DFT results

- vacancy-ordered double perovskite Rb2SnBr6 (Fm-3m): PBEsol+D3 energy of formation -1.64 eV per atom
- Pb2Si3C3Sn2 (#156): rev-vdW-DF2 energy of formation 0.35 eV per atom
- Li2NiMn3O8 (R-3m): PBE (remark: not the ground state) energy of formation -1.72 eV per atom
- ordered GaP0.5As0.5 (#31): r2SCAN+D3(BJ)-ATM energy of formation -0.48 eV per atom
- ordered In0.5Al0.5P0.5As0.5 (#156): PET-OMAD-S (machine-learned potential) energy of formation -0.31 eV per atom
- Pt5Se4 (P21/c): PBEsol energy of formation -0.32 eV per atom [experimental value: formation enthalpy = -265.4 kJ/mol (298 K)]
- In2Ag3Sn2 (#12): PBEsol (remark: doubtful: it includes the strain energy of another functional's geometry) energy of formation 0.02 eV per atom
- Cd2BiCl (#160): PET-OMat-S (machine-learned potential) energy of formation -0.32 eV per atom
- CuCo2Ni (#25): PET-OMat-S (machine-learned potential) energy of formation 0.10 eV per atom
- ordered Ba0.5Sr0.5Hf0.5Zr0.5O3 (#47): PBE energy of formation -3.34 eV per atom
- Ga3AlO6 (R3): LDA energy of formation -2.44 eV per atom
- Ge2NbZrO6 (#123): PBEsol energy of formation -1.97 eV per atom
- TaAsF (#156): SevenNet-0 (machine-learned potential) (remark: doubtful: it includes the strain energy of another functional's geometry) energy of formation -1.04 eV per atom
- ordered Ga0.8Al0.2Sb0.2As0.8 (#119): SevenNet-l3i5 (machine-learned potential) energy of formation -0.33 eV per atom
- ordered Ga0.5Al0.5Sb (#31): r2SCAN+D4 energy of formation -0.22 eV per atom
- ordered Mg0.25Zn0.75S0.5Se0.5 (#156): vdW-DF2 energy of formation -1.13 eV per atom
- rock-salt zirconium(III) nitride (#225): LDA energy of formation -2.20 eV per atom [experimental value: formation enthalpy = -87 kcal/mol (298 K)]
- Ag2H (#164): PBEsol energy of formation 0.14 eV per atom
- In3La (#221): PBE energy of formation -0.49 eV per atom [experimental value: formation enthalpy = -209 kJ/mol, or -0.542 eV/atom (AuCu3 type, 298 K, calorimetry)]
- PtPdCo2Ge4 (#6): PBEsol (remark: doubtful: it includes the strain energy of another functional's geometry) energy of formation -0.37 eV per atom
- GeSb2S4, 2D form: PBE energy of formation -0.20 eV per atom
- Pb2Ga2Te5 (P-3m1): r2SCAN+rVV10 energy of formation -0.27 eV per atom
- ordered Sn0.25Si0.75O2 (#10): SevenNet-l3i5 (machine-learned potential) energy of formation -2.26 eV per atom
- FeIn2TiO6 (#187): LDA energy of formation -2.16 eV per atom
- SnCdS2 (P4/mmm): MACE-MPA-0 (machine-learned potential) energy of formation -0.43 eV per atom
- ordered Hf0.5Zr0.5B (#123): PET-MAD-S 1.6 (machine-learned potential) energy of formation -0.47 eV per atom
- CuAu-I-type GaAs0.5Sb0.5: PBEsol energy of formation -0.19 eV per atom
- CrCo3 (#166): PET-OMat-S (machine-learned potential) energy of formation 0.10 eV per atom
- ZrTeO4 (#65): MACE-MPA-0+D3(BJ) (machine-learned potential) energy of formation -2.29 eV per atom
- ordered Mg0.5Zn0.5O (#156), P3m1 ordered phase, 33% dissimilar pairs: PBE energy of formation -2.08 eV per atom
- ordered Hf0.5Ti0.5B (#31): PBEsol energy of formation -0.80 eV per atom
- HfWCSi (#160): PET-OMat-S (machine-learned potential) energy of formation -0.30 eV per atom